LDA gives PdFe<sub>3</sub>Li<sub>3</sub>O<sub>8</sub> (R-3m, #166) ((0001) in-plane biaxial strain of +0.8%) a net magnetic moment of 0.91 μB/atom.
PET-MAD-S 1.6 (machine-learned potential) predicts that Na<sub>4</sub>B<sub>2</sub>O<sub>5</sub> (C2/c, #15) ((100) in-plane biaxial strain of -1%) has an energy relative to the unstrained cell of 0.633 meV/atom and a mean in-plane stress, positive in tension of -0.968 GPa.
LDA+U predicts that a 2D form of SnHgBr<sub>6</sub> has an ionization energy of 7.02 eV.
GGA-PBE predicts that MnHgSe2 (R3m) (remark: not the ground state) has a volume of 28.0 Å³/atom.